Calculated properties

| crystal | system | theory | remark | result |
|---|---|---|---|---|
| hydroxylated α-cristobalite SiO2(101) with 4.9 single silanols per nm² | reaction O-Ni(acac)* + N2H4 → O-Ni(NHNH2)* + Hacac (co-reactant's ligand exchange; following O-H* + Ni(acac)2 → O-Ni(acac)* + Hacac; the grafted Ni is bonded to one O and one OH of the surface), in-plane supercell area 1.63 nm² | ωB97M-V//r2SCAN+rVV10 | r2SCAN+rVV10 missed its lab check on barriers; a spin crossing wasn't calculated | activation barrier from the adsorbed state 1.36 eV; ETS relative to separated reactants 0.38 eV; barrier of the reverse reaction, largest rise from a local minimum to a saddle point 0.04 eV; effective energy barrier including the desorption step (largest climb from any state to any later state) 2.69 eV |
| otherwise bare Ge(001)-(2×1) | reaction NH* → N* + H* (decomposition of an adsorbed fragment; the group's H moves to a surface Ge atom that is bonded to its site) bridging neighbouring atoms of two dimers in one row (Ge and Ge), in-plane supercell area 2.56 nm² | rev-vdW-DF2//r2SCAN+rVV10 | r2SCAN+rVV10 missed its lab check on barriers; the surface rearranged as it relaxed | activation energy barrier (Ea) 2.18 eV; reverse activation barrier Ea(rev) 1.13 eV |
| clean Si(111)-2×2 adatom surface | reaction In(CH3)3(g) → In(CH3)2* + CH3* (dissociative adsorption; In(CH3)2 goes to the Si rest atom and CH3 to the Si adatom) at an adatom and the nearest rest atom (bare Si and bare Si), in-plane supercell area 1.54 nm² | r2SCAN+rVV10 | this method missed its lab check on barriers | activation barrier from the adsorbed state 0.04 eV; ETS relative to separated reactants -1.12 eV; reverse activation barrier Ea(rev) 1.75 eV |
| β-Si3N4(0001) slab covered with 6.0 F/nm² and 6.0 NH/nm² | etch step (*N)2SiF2 + H2O(g) → (*N)SiF2(OH) + *NH (H2O breaking the Si-N back bond; once the site has reacted with 1 HF; the site also has a dative bond to *NH2), A_cell = 1.50 nm² | rev-vdW-DF2//r2SCAN+rVV10 | r2SCAN+rVV10 missed its lab check on barriers; a higher saddle may lie on the way; a lower path may exist | energy barrier from the adsorbed reactants to the transition state 1.10 eV; TS energy relative to isolated reactants 0.72 eV |